Simulation summary

| Compound | Case | Theory | Remark | Formation energy of the Ru vacancy [eV] | Formation energy of the Ru self-interstitial [eV] |
|---|---|---|---|---|---|
| Ru self-diffusion along the (21-31) twin boundary in hcp Ru | - | RPBE | the same calculation in r2SCAN missed its lab check | 1.31 | 1.60 |
| Ru self-diffusion along the coincidence interface of Ru(0001) with Si-terminated 3C-SiC(111) | coincidence-site match of 4:3 surface cells, θ = 30°, SiC strain 1.4%, 1.4% | PBEsol | the same calculation in r2SCAN missed its lab check; an idealized interface | 2.09 | 3.22 |